Simulation summary

Au₂RhIn (#123) by r²SCAN -> rigidity modulus 53.9 GPa, Young's modulus 146 GPa, Poisson's ratio (μ) 0.35, crystallographic density Dx 14.9 g cm⁻³, modulus of hydrostatic compression 161 GPa, AU 0.30
Y(CN₂)F (#63) by r²SCAN -> mean atoms-in-molecules (AIM) basin volume for Y 12.5 Å³, mean atoms-in-molecules (AIM) basin volume for C 5.2 Å³, mean atoms-in-molecules (AIM) basin volume for N 14.3 Å³, mean atoms-in-molecules (AIM) basin volume for F 12.5 Å³